Calculations on the band of the twist of BH2 bonded to two Si (one mode per cell) at the reacting site after the step BH3(g) + H* → BH2* + H2(g) (at a surface Si atom) on H-terminated Si(001)-(2×1) (simulation cell of 2.4 nm²) with PBEsol (remark: not checked against measurements; the product may have lower forms) yield an out-of-plane IR intensity per cell of 0.0 km/mol.